Q: What does EAM (force field) give for Ti3Fe5 in Im-3m?
A: The Hill shear modulus is 66.05 GPa, the E_VRH is 173.3 GPa, the c11 is 199.8 GPa, the c12 is 130.1 GPa, the c44 is 101.2 GPa and the Hill-averaged Poisson ratio is 0.312.

Task: estimate the SevenNet-0 (machine-learned potential) result for ZnCdGeSiO6 in R3.
Answer: Hill shear modulus 44.65 GPa, E_VRH 118.9 GPa, c11 298.1 GPa, c12 134.2 GPa, c13 49.88 GPa and c33 127.9 GPa